Calculations on the bond-breaking step MoO₂I₂* → MoO₂I* + iodine adatom on molybdenum (321) with a preadsorbed NH density of 12.6 nm⁻² (periodic surface cell of 1.11 square nanometres) with r2SCAN+rVV10//rev-vdW-DF2 (remark: the same calculation in rev-vdW-DF2 missed its lab check on clean surfaces' barriers) yield a TS energy vs. gas-phase reactant of -4.13 eV and a transition-state energy relative to that on the clean surface, both referenced to the gas phase of 3.51 eV.
With rev-vdW-DF2, we obtain for the splitting of surface-bound H₂O into surface-bound OH and H on the ruthenium (101̄5) surface already carrying 1.8 ethylcyclopentadienyl ligands per square nanometer (periodic surface cell of 1.69 square nanometres) (remark: this method missed its lab check on clean surfaces' barriers; any barrier to entering the layer is left out) a TS energy vs. gas-phase reactant of -0.10 eV.